DFT results

Calculations on CoNiCu2 [P2/m] with MACE-MPA-0 (machine-learned potential) yield a shear modulus (Hill average) of 77.21 GPa, a Young's modulus (Hill average) of 201.2 GPa and a Poisson's ratio (Hill average) of 0.303.

With PBEsol, we obtain for AgZnAlSe3 [P1] a shear modulus (Hill average) of 21.39 GPa, a Young's modulus (Hill average) of 57.56 GPa, a Poisson's ratio (Hill average) of 0.345, a longitudinal speed of sound in a polycrystal of 4.197 km/s, a transverse speed of sound in a polycrystal of 2.039 km/s and an elastic Debye temperature of 238.1 K.

Calculations on Zr5Ru [C2/m] with PET-OMat-S (machine-learned potential) yield a shear modulus (Hill average) of 39.90 GPa, a Young's modulus (Hill average) of 105.6 GPa, a Poisson's ratio (Hill average) of 0.323, a longitudinal speed of sound in a polycrystal of 4.590 km/s, a transverse speed of sound in a polycrystal of 2.345 km/s and an elastic Debye temperature of 282.4 K.

With MACE-MPA-0 (machine-learned potential), we obtain for MgRh₂ [Fd3̄m] a shear modulus (Hill average) of 50.23 GPa, a Young's modulus (Hill average) of 133.8 GPa, an elastic constant C11 of 180.4 GPa, an elastic constant C12 of 108.8 GPa, an elastic constant C44 of 63.03 GPa and a Poisson's ratio (Hill average) of 0.332.

With PET-OMAD-S (machine-learned potential), we obtain for Ba₆PtS₅ [C2/m] a shear modulus (Hill average) of 23.49 GPa, a Young's modulus (Hill average) of 59.89 GPa, a Poisson's ratio (Hill average) of 0.275, a longitudinal speed of sound in a polycrystal of 3.844 km/s, a transverse speed of sound in a polycrystal of 2.141 km/s and an elastic Debye temperature of 223.9 K.

Calculations on V4GeSiN2 [P-6m2] with PET-OMat-S (machine-learned potential) yield a shear modulus (Hill average) of 97.13 GPa, a Young's modulus (Hill average) of 248.7 GPa, an elastic constant C11 of 287.9 GPa, an elastic constant C12 of 121.2 GPa, an elastic constant C13 of 143.8 GPa and an elastic constant C33 of 310.3 GPa.

With PET-OMAD-S (machine-learned potential), we obtain for TaSi₆C₇ [R3m] a shear modulus (Hill average) of 106.8 GPa, a Young's modulus (Hill average) of 273.7 GPa, an elastic constant C11 of 427.1 GPa, an elastic constant C12 of 99.07 GPa, an elastic constant C13 of 90.34 GPa and an elastic constant C33 of 470.8 GPa.

Calculations on Ba₂CaF₆ [Immm] with PBEsol yield a shear modulus (Hill average) of 24.51 GPa, a Young's modulus (Hill average) of 65.58 GPa, a Poisson's ratio (Hill average) of 0.338, a longitudinal speed of sound in a polycrystal of 4.662 km/s and a transverse speed of sound in a polycrystal of 2.307 km/s.

Calculations on BaIn₂O₄ [Fd3̄m] with r2SCAN yield a shear modulus (Hill average) of 24.39 GPa, a Young's modulus (Hill average) of 68.60 GPa, an elastic constant C11 of 135.2 GPa, an elastic constant C12 of 115.0 GPa, an elastic constant C44 of 43.43 GPa and a Poisson's ratio (Hill average) of 0.406.

Calculations on FeCo₃Ni₁₂ [P4/mmm] with MEAM (force field) yield a shear modulus (Hill average) of 93.11 GPa, a Young's modulus (Hill average) of 240.6 GPa, an elastic constant C11 of 272.5 GPa, an elastic constant C12 of 153.7 GPa, an elastic constant C13 of 152.3 GPa and an elastic constant C33 of 275.0 GPa.

Calculations on CaCu₃Si₃GeO₁₂ [R3̄] with HSE06 yield a shear modulus (Hill average) of 174.7 GPa, a Young's modulus (Hill average) of 430.3 GPa, a largest spin moment on one atom of 0.757 μB, an energy of mixing from CaCu3Ge4O12 and CaCu3Si4O12 in the Im-3 structure of 6.372 meV/atom, a Poisson's ratio (Hill average) of 0.232 and a longitudinal speed of sound in a polycrystal of 9.442 km/s.

Calculations on Ta₃S₄ [P6₃/m] with PET-OMat-S (machine-learned potential) yield a shear modulus (Hill average) of 54.63 GPa, a Young's modulus (Hill average) of 137.5 GPa, an elastic constant C11 of 147.7 GPa, an elastic constant C12 of 45.60 GPa, an elastic constant C13 of 72.25 GPa and an elastic constant C33 of 199.2 GPa.

Calculations on SiGe₄C₃ [I4̄2m] with PBEsol yield a shear modulus (Hill average) of 107.8 GPa, a Young's modulus (Hill average) of 259.4 GPa, an elastic constant C11 of 252.3 GPa, an elastic constant C12 of 91.12 GPa, an elastic constant C13 of 95.23 GPa and an elastic constant C33 of 245.0 GPa.

With EAM (force field), we obtain for Ta₅Co [Cmmm] a shear modulus (Hill average) of 49.11 GPa, a Young's modulus (Hill average) of 133.9 GPa, a Poisson's ratio (Hill average) of 0.363, a longitudinal speed of sound in a polycrystal of 3.800 km/s, a transverse speed of sound in a polycrystal of 1.763 km/s and an elastic Debye temperature of 230.4 K.

Calculations on B₈N₃P₄As [Pmm2] with GFN1-xTB (tight binding) yield a shear modulus (Hill average) of 157.9 GPa, a Young's modulus (Hill average) of 377.1 GPa, a Poisson's ratio (Hill average) of 0.194 and a Vickers hardness (empirical estimate) of 23.84 GPa.

Calculations on Te₂P₂S [C2/m] with rVV10 yield a shear modulus (Hill average) of 23.70 GPa, a Young's modulus (Hill average) of 59.34 GPa and a Poisson's ratio (Hill average) of 0.252.

Calculations on ordered Ta₀.₇₅Nb₀.₂₅Pt₃ [Fmm2] with PET-OMat-S (machine-learned potential) yield a shear modulus (Hill average) of 95.92 GPa, a Young's modulus (Hill average) of 255.5 GPa, a highest zone-centre vibration of the computed cell of 190.8 cm⁻¹, an energy of mixing from TaPt3 and NbPt3 in the Pmmn structure of -0.426 meV/atom, a Poisson's ratio (Hill average) of 0.332 and a longitudinal speed of sound in a polycrystal of 4.429 km/s.

With PBEsol, we obtain for NaBaSrO₆At [F4̄3m] a shear modulus (Hill average) of 24.60 GPa, a Young's modulus (Hill average) of 67.14 GPa, a highest zone-centre vibration of the computed cell of 701.1 cm⁻¹, a Poisson's ratio (Hill average) of 0.365, a longitudinal speed of sound in a polycrystal of 4.293 km/s and a transverse speed of sound in a polycrystal of 1.981 km/s.

With MEAM (force field), we obtain for Mn₄CoNi₃ [Fmm2] (remark: not the ground state) a shear modulus (Hill average) of 59.74 GPa, a Young's modulus (Hill average) of 159.5 GPa, a highest zone-centre vibration of the computed cell of 264.2 cm⁻¹, an energy of mixing from MnCo and MnNi in the Pmma structure of 0.336 meV/atom, a Poisson's ratio (Hill average) of 0.335 and a longitudinal speed of sound in a polycrystal of 5.457 km/s.

Calculations on CrRu₃Pt₂ [Pm] with PET-OMat-S (machine-learned potential) yield a shear modulus (Hill average) of 130.9 GPa, a Young's modulus (Hill average) of 339.0 GPa, a highest zone-centre vibration of the computed cell of 230.1 cm⁻¹, an energy of mixing from CrRu5 and CrPt5 in the P-62m structure of -17.44 meV/atom, a Poisson's ratio (Hill average) of 0.295 and a longitudinal speed of sound in a polycrystal of 5.522 km/s.

Calculations on MnNi₂Zn [I4/mmm] with PET-OMat-S (machine-learned potential) yield a shear modulus (Hill average) of 60.72 GPa, a Young's modulus (Hill average) of 159.7 GPa, an elastic constant C11 of 208.4 GPa, an elastic constant C12 of 80.91 GPa, an elastic constant C13 of 137.1 GPa and an elastic constant C33 of 172.1 GPa.

Calculations on Ru2Rh2Co5Pt [C2/m] with MACE-MPA-0 (machine-learned potential) yield a shear modulus (Hill average) of 124.6 GPa, a Young's modulus (Hill average) of 317.5 GPa, a highest zone-centre vibration of the computed cell of 220.4 cm⁻¹, a Poisson's ratio (Hill average) of 0.274, a longitudinal speed of sound in a polycrystal of 5.903 km/s and a transverse speed of sound in a polycrystal of 3.292 km/s.

With SevenNet-0 (machine-learned potential), we obtain for CaMg₅Ga₂ [Immm] (remark: doubtful: it relaxed to a cell whose proportions differ from the given one's by over 8%) a shear modulus (Hill average) of 13.67 GPa, a Young's modulus (Hill average) of 36.32 GPa, a Poisson's ratio (Hill average) of 0.329, a longitudinal speed of sound in a polycrystal of 4.471 km/s, a transverse speed of sound in a polycrystal of 2.260 km/s and an elastic Debye temperature of 263.9 K.

Calculations on Hf₂ZrNi₄Ge₂Si₂ [Imm2] with PET-OMat-S (machine-learned potential) yield a shear modulus (Hill average) of 88.42 GPa, a Young's modulus (Hill average) of 224.0 GPa, a highest zone-centre vibration of the computed cell of 395.7 cm⁻¹, an energy of mixing from Zr3Ni4Ge2Si2 and Hf3Ni4Ge2Si2 in the Immm structure of 6.354 meV/atom, a Poisson's ratio (Hill average) of 0.267 and a longitudinal speed of sound in a polycrystal of 5.508 km/s.

With PET-OMat-S (machine-learned potential), we obtain for Ti₆Rh₈NiPd [I4/mmm] a shear modulus (Hill average) of 53.17 GPa, a Young's modulus (Hill average) of 145.5 GPa, a highest zone-centre vibration of the computed cell of 329.5 cm⁻¹, an energy of mixing from Ti3Rh4Pd and Ti3Rh4Ni in the P4/mmm structure of -3.377 meV/atom, a Poisson's ratio (Hill average) of 0.368 and a longitudinal speed of sound in a polycrystal of 5.307 km/s.

Calculations on ordered PbSn₂Cd₀.₅Hg₀.₅Te₄ [Fmmm] with SevenNet-0 (machine-learned potential) yield a shear modulus (Hill average) of 16.48 GPa, a Young's modulus (Hill average) of 42.97 GPa, a highest zone-centre vibration of the computed cell of 113.1 cm⁻¹, an energy of mixing from PbSn2HgTe4 and PbSn2CdTe4 in the Pmmm structure of -2.260 meV/atom, a Poisson's ratio (Hill average) of 0.304 and a longitudinal speed of sound in a polycrystal of 2.876 km/s.

Calculations on ZrTi₂Re₈Al [P3m1] with MACE-MPA-0 (machine-learned potential) yield a shear modulus (Hill average) of 80.38 GPa, a Young's modulus (Hill average) of 220.0 GPa, an elastic constant C11 of 412.7 GPa, an elastic constant C12 of 231.1 GPa, an elastic constant C13 of 203.9 GPa and an elastic constant C33 of 409.5 GPa.

With PET-OMat-S (machine-learned potential), we obtain for ordered CrIn₂Se₀.₅S₃.₅ [Cm] a shear modulus (Hill average) of 18.85 GPa, a Young's modulus (Hill average) of 50.61 GPa, a highest zone-centre vibration of the computed cell of 297.6 cm⁻¹, an energy of mixing from CrIn2Se4 and CrIn2S4 in the Imma structure of -0.508 meV/atom, a Poisson's ratio (Hill average) of 0.342 and a longitudinal speed of sound in a polycrystal of 4.178 km/s.

With PET-OMAD-S+D3(BJ) (machine-learned potential), we obtain for LiLuSTe [P3m1] a shear modulus (Hill average) of 9.95 GPa, a Young's modulus (Hill average) of 27.82 GPa, an elastic constant C11 of 65.82 GPa, an elastic constant C12 of 35.30 GPa, an elastic constant C13 of 36.02 GPa and an elastic constant C33 of 63.63 GPa.

Calculations on Ni₃Cu₃Al₂ [P3m1] with PET-OMat-S (machine-learned potential) yield a shear modulus (Hill average) of 57.36 GPa, a Young's modulus (Hill average) of 151.8 GPa, an elastic constant C11 of 209.5 GPa, an elastic constant C12 of 114.8 GPa, an elastic constant C13 of 92.10 GPa and an elastic constant C33 of 272.5 GPa.

Calculations on Nb₅Cu [P2/m] with MACE-MPA-0 (machine-learned potential) yield a shear modulus (Hill average) of 42.88 GPa, a Young's modulus (Hill average) of 118.5 GPa, a Poisson's ratio (Hill average) of 0.382, a longitudinal speed of sound in a polycrystal of 5.139 km/s, a transverse speed of sound in a polycrystal of 2.249 km/s and an elastic Debye temperature of 292.7 K.

With SevenNet-0 (machine-learned potential), we obtain for ScAsO₃ [R3m] a shear modulus (Hill average) of 26.80 GPa, a Young's modulus (Hill average) of 72.13 GPa, an elastic constant C11 of 151.4 GPa, an elastic constant C12 of 86.89 GPa, an elastic constant C13 of 45.59 GPa and an elastic constant C33 of 88.76 GPa.